First-principles data

[DFT-PBEsol] TiNbC2 [P4/mmm, #123]: mass per unit volume = 6.515 g/cm³, average distance from each atom to its closest neighbor = 2.180 Å, mean interatomic distance between titanium and its 6 nearest neighbouring atoms = 2.190 Å, mean interatomic distance between niobium and its 6 nearest neighbouring atoms = 2.190 Å
[DFT-PBEsol] YBiV2O8 [I-4m2]: mass per unit volume = 5.329 g/cm³, average distance from each atom to its closest neighbor = 1.818 Å, cell parameter a = 7.209 Å, c-axis length = 6.328 Å, mean interatomic distance between bismuth and its 8 nearest neighbouring atoms = 2.421 Å, mean interatomic distance between yttrium and its 8 nearest neighbouring atoms = 2.370 Å
[DFT-PBE] AlInPSb [Cm, #8]: mass per unit volume = 4.373 g/cm³, average distance from each atom to its closest neighbor = 2.528 Å, cell parameter a = 14.30 Å, cell parameter along the b axis = 4.281 Å, c-axis length = 7.420 Å, β (conventional cell) = 100.0 deg
[DFT-PBEsol] ScAl3Ga4O12 [R3, #146]: mass per unit volume = 5.210 g/cm³, average distance from each atom to its closest neighbor = 1.903 Å, cell parameter a = 4.964 Å, c-axis length = 26.74 Å, mean interatomic distance between aluminum and its 6 nearest neighbouring atoms = 1.936 Å, mean interatomic distance between scandium and its 6 nearest neighbouring atoms = 2.078 Å
[DFT-PBEsol] Cs4NaAgTa2S8 [F222]: mass per unit volume = 4.057 g/cm³, average distance from each atom to its closest neighbor = 2.639 Å, cell parameter a = 6.167 Å, cell parameter along the b axis = 14.04 Å, c-axis length = 24.21 Å, mean interatomic distance between silver and its 4 nearest neighbouring atoms = 2.565 Å
[DFT-PBEsol] Ti3SiC4 [P-43m]: mass per unit volume = 3.722 g/cm³, average distance from each atom to its closest neighbor = 1.956 Å, cell parameter a = 4.611 Å, mean interatomic distance between silicon and its 4 nearest neighbouring atoms = 1.915 Å, mean interatomic distance between titanium and its 4 nearest neighbouring atoms = 2.025 Å
[DFT-PBE] Sn2Si3Ge [Cm, #8]: mass per unit volume = 4.261 g/cm³, average distance from each atom to its closest neighbor = 2.470 Å, cell parameter a = 13.76 Å, cell parameter along the b axis = 4.159 Å, c-axis length = 5.929 Å, β (conventional cell) = 115.0 deg
[DFT-PBE] ordered Mg0.875Zn0.125 [P-6m2, #187]: mass per unit volume = 2.256 g/cm³, average distance from each atom to its closest neighbor = 3.099 Å, cell parameter a = 6.280 Å, c-axis length = 5.074 Å, mean interatomic distance between magnesium and its 12 nearest neighbouring atoms = 3.131 Å, mean interatomic distance between zinc and its 12 nearest neighbouring atoms = 3.119 Å
[PBE+D3(BJ)] Hf3SnZr4S16 [C2/m, #12]: mass per unit volume = 4.848 g/cm³, average distance from each atom to its closest neighbor = 2.544 Å, cell parameter a = 11.51 Å, cell parameter along the b axis = 14.52 Å, c-axis length = 8.513 Å, β (conventional cell) = 132.4 deg
[DFT-PBEsol] KNaTa2O6 [Pmm2, #25]: mass per unit volume = 6.915 g/cm³, average distance from each atom to its closest neighbor = 2.139 Å, mean interatomic distance between sodium and its 4 nearest neighbouring atoms = 2.773 Å
[DFT-PBE] Co3NiSi8 [Pm-3m, #221]: mass per unit volume = 4.931 g/cm³, average distance from each atom to its closest neighbor = 2.322 Å, cell parameter a = 5.371 Å, mean interatomic distance between nickel and its 8 nearest neighbouring atoms = 2.345 Å, mean interatomic distance between cobalt and its 8 nearest neighbouring atoms = 2.319 Å
[DFT-PBEsol] Pd3PtAl3Ge [R3, #146]: mass per unit volume = 9.586 g/cm³, average distance from each atom to its closest neighbor = 2.569 Å, cell parameter a = 6.912 Å, c-axis length = 8.389 Å, mean interatomic distance between palladium and its 7 nearest neighbouring atoms = 2.611 Å, mean interatomic distance between platinum and its 7 nearest neighbouring atoms = 2.605 Å
[DFT-PBEsol] AlGa3As3P [R3m, #160]: mass per unit volume = 4.625 g/cm³, average distance from each atom to its closest neighbor = 2.407 Å, cell parameter a = 7.933 Å, c-axis length = 9.721 Å, mean interatomic distance between phosphorus and its 4 nearest neighbouring atoms = 2.385 Å, mean interatomic distance between arsenic and its 4 nearest neighbouring atoms = 2.445 Å
[DFT-PBEsol] ordered Ge0.375Sn0.5Si0.125 [Cm, #8]: mass per unit volume = 5.333 g/cm³, average distance from each atom to its closest neighbor = 2.552 Å, cell parameter a = 14.21 Å, cell parameter along the b axis = 4.301 Å, c-axis length = 7.455 Å, β (conventional cell) = 99.85 deg
[DFT (LDA)] In2GaAlO6 [R3, #146]: mass per unit volume = 6.665 g/cm³, average distance from each atom to its closest neighbor = 1.944 Å, cell parameter a = 5.124 Å, c-axis length = 13.88 Å, mean interatomic distance between indium and its 6 nearest neighbouring atoms = 2.167 Å, mean interatomic distance between gallium and its 6 nearest neighbouring atoms = 1.993 Å
[DFT (LDA)] MgCuZn2O4 [Pm]: mass per unit volume = 5.181 g/cm³, average distance from each atom to its closest neighbor = 1.931 Å, cell parameter a = 5.087 Å, cell parameter along the b axis = 3.199 Å, c-axis length = 11.13 Å, β (conventional cell) = 90.11 deg